With rev-vdW-DF2 on r2SCAN+rVV10 geometries, we obtain for the reaction Ge-O + CH3OH → Ge-OCH3 + H-O of one molecule with one Ge-O bond in amorphous GeO2 (at one 1.77 Å bond picked for a low transition state, with the attacked Ge bonded to 4 O, and the leaving O to 2 Ge at an angle of 124° to the bond) (remark: barely checked against measurements; a learned potential made the glass; probably about 0.2 eV too low, to judge by coupled cluster on molecules) a transition-state energy (relative to the free gas and the empty glass) of -0.18 eV.

With r2SCAN+rVV10, we obtain for the reaction Si-Si + HCl → Si-Cl + H-Si of one molecule with one Si-Si bond in non-crystalline SiOₓ of composition x = 1.5 (Si44O66 cell) (at a 2.31 Å bond chosen as representative, where the Si under attack is bound to 1 O and 3 Si and the departing Si to 3 O and 1 Si, the latter's back bonds at 105°, 111° and 116° to the bond) (remark: barely checked against measurements; the glass is a bond-switching model; other bonds change too; probably about 0.2 eV too low, to judge by coupled cluster on molecules) a transition-state energy (relative to the free gas and the empty glass) of 1.46 eV and an activation barrier (from the molecule's lowest state beside the bond) of 1.81 eV.

With r2SCAN+rVV10, we obtain for the reaction Ta-O + H2S → Ta-SH + H-O of one molecule with one Ta-O bond in Ta2O5 with an amorphous structure (for cleavage of one 2.01 Å bond selected for a low transition-state energy, where the attacked Ta has 5 O neighbors and the departing O has 3 Ta neighbors, with angles of 100° and 141° to the bond at that O) (remark: barely checked against measurements; a learned potential made the glass; probably about 0.2 eV too low, to judge by coupled cluster on molecules; the search is unsure in glasses with a metal; the attacked bond doesn't fully break; the product is barely a minimum) a transition-state energy (relative to the free gas and the empty glass) of 0.69 eV and an activation barrier (from the molecule's lowest state beside the bond) of 0.76 eV.

With r2SCAN+rVV10, we obtain for the reaction Si-OH + H2S → Si-SH + H2O of one molecule with one Si-OH bond in amorphous SiO2 containing one OH for every six silicon atoms (simulated as Si36O75H6) (mean of representative bonds, n = 3) (remark: barely checked against measurements; the glass is a bond-switching model; probably about 0.2 eV too low, to judge by coupled cluster on molecules; at some sites a higher saddle may lie on the way) a transition-state energy (relative to the free gas and the empty glass) of 1.50 eV and an activation barrier (from the molecule's lowest state beside the bond) of 1.92 eV.

With r2SCAN+rVV10, we obtain for the reaction Si-C + HBr → Si-Br + H-C of one molecule with one Si-C bond in a-SiOCN (11 at.% H, Si40O40N18C10H14 supercell) (single reactive Si–C bond (2.03 Å, chosen for low TS energy), attacked Si coordinated to 1 O, 1 N and 2 C, leaving C coordinated to 4 Si, making 99°, 115° and 116° with the bond) (remark: barely checked against measurements; the glass is a bond-switching model; probably about 0.2 eV too low, to judge by coupled cluster on molecules; the highest of 2 saddles) a transition-state energy (relative to the free gas and the empty glass) of 0.74 eV and an activation barrier (from the molecule's lowest state beside the bond) of 1.28 eV.

Calculations on the etch step (*O)SiF3 + HCl(g) + H2O(g) → *OH + H2O(g) + SiClF3(g) (HCl breaking the last Si-O back bond, with H2O as the proton's relay; once the site has reacted with 2 HF) on hydroxylated α-cristobalite SiO2(101) (4.9 OH/nm², single silanols) (1.63 nm² slab model) with rev-vdW-DF2//r2SCAN+rVV10 (remark: r2SCAN+rVV10 missed its lab check on barriers; a higher saddle may lie on the way; the saddle covers only a later part of the step; the saddle may be that of another motion) yield a transition-state energy (relative to the separated reactants) of 0.00 eV.

Calculations on the reaction As-Se + NH3 → As-NH2 + H-Se of one molecule with one As-Se bond in As2Se3 with an amorphous structure (search over bonds of this kind, lowest result) with r2SCAN+rVV10 (remark: barely checked against measurements; a learned potential made the glass; probably about 0.2 eV too low, to judge by coupled cluster on molecules) yield a transition-state energy (relative to the free gas and the empty glass) of 0.69 eV.